## CoNiGeSi in Pmc2_1
PBEsol results
formation energy: -0.46 eV/atom

## W3GeSi5 in Fmm2, neutral tungsten vacancy (next to 3 Ge and 7 Si), 27-atom cell, from the pure elements
PET-MAD-S 1.6 (machine-learned potential) results
formation energy: 2.72 eV

## hafnium titanate in C2/m, (001) slab, 14.5 Å film
PBEsol results
ionization potential: 6.89 eV

## W2S3Te in P3m1, neutral tungsten vacancy (next to 6 S), 24-atom cell
HSE06 results
remark: doubtful
net spin moment of the cell: 0.500 μB
largest spin moment on one atom: 0.062 μB

## molybdenum disulfide, neutral molybdenum vacancy in a sheet, under -2.4% of biaxial strain in its plane, 36-atom cell
PBE results
ionization potential: 5.52 eV

## VWGe2Si2 in P4/mmm, (110) slab, 4.6 Å film
r2SCAN results
mean distance to the nearest neighbour: 2.520 Å
distance between the film's outermost nuclei: 2.928 Å
shortest distance between two atoms: 2.484 Å

## Ni3S4 in Fd-3m, Ga substituting for Ni (6-fold site), 16.7% Ga
WC results
density of states within about 0.4 eV of the Fermi level: 0.618 states/eV per atom

## Mg2HgZnO4 in Amm2, (010) slab, 15.9 Å film
PBE+D3 results
electron affinity: 5.05 eV

## SrCdSnH2 in P3m1, (11-20) slab, 7.1 Å film
r2SCAN results
ionization potential: 4.44 eV

## YSc4Ga2N7 in Cm
PBEsol results
hole mass (harmonic mean over directions): 0.660 m_e

## BaCaAu2Si2 in Pmm2, neutral calcium vacancy, 24-atom cell
PBEsol results
density of states within about 0.4 eV of the Fermi level: 0.530 states/eV per atom

## Ba2TiRuO6 in P4/mmm, substitutional niobium on the titanium site, 1 in 4
PBE results
density of states within about 0.4 eV of the Fermi level: 0.323 states/eV per atom
spin polarisation near the Fermi level: -1.77 %
largest spin moment on one atom: 0.589 μB

## rock-salt CaSe in Fm-3m, (110) surface, 6.3 Å film
LDA results
remark: doubtful: it includes the strain energy of another functional's geometry
surface energy: 1.06 J/m2

## Zn4Sn2SiGeO12 in R3
PBE results
elastic constant C33: 274.9 GPa
elastic constant C44: 79.25 GPa
highest zone-centre vibration of the computed cell: 702.4 cm⁻¹
Poisson's ratio (Hill average): 0.298
longitudinal speed of sound in a polycrystal: 6.974 km/s
transverse speed of sound in a polycrystal: 3.742 km/s

## iron phosphorus trisulfide in C2/m, sheet, 2 layers
LDA results
magnetic moment: 0.70 μB/atom

## ZrTi3NbN5 in I4mm
LDA results
density of states within about 0.4 eV of the Fermi level: 0.414 states/eV per atom